Computed values

| Formula | Space group | Case | Theory | Result | experiment |
|---|---|---|---|---|---|
| tetragonal SiS2 | I-42d | - | r²SCAN | energy above the ground-state hull 22 meV atom⁻¹; cohesive energy per atom 4.26 eV atom⁻¹; ρ 2.28 g/cm³ | SiS2 (Ibam): cohesive energy 4.21 eV per atom (heats of formation), density 2020 kg/m³ (298 K) |
| Ag₂CdGeTe₂Se₂ | C2, #5 | interstitial H atom, under the most favorable growth conditions for the defect | r2SCAN+rVV10 with HSE06 band edges | formation energy (charge +1, Fermi level at VBM) 0.92 eV; formation energy (charge -1, Fermi level at VBM) 2.29 eV | - |